First-principles data

Task: estimate the r2SCAN meta-GGA result for HfZrCrMo3 (R3m).
Answer: calculated band-gap energy 0.00 eV

Q: What does HSE06 hybrid DFT give for LiZrIrSn (F-43m)?
A: The elastic stiffness coefficient c44 is 110.9 GPa, the ν_VRH is 0.268, the vL (polycrystal) is 5.145 km/s, the isotropic aggregate VS is 2.899 km/s and the Debye temperature ΘD from the average sound velocity is 376.1 K.

Task: estimate the HSE06 hybrid DFT result for TaAg3SSe3 (No. 160).
Answer: calculated minimum vertical band gap 3.032 eV

Q: What does r²SCAN-L give for Li2KF3 (No. 139)?
A: The direction-averaged hole mass mh (harmonic mean) is 2.192 m0.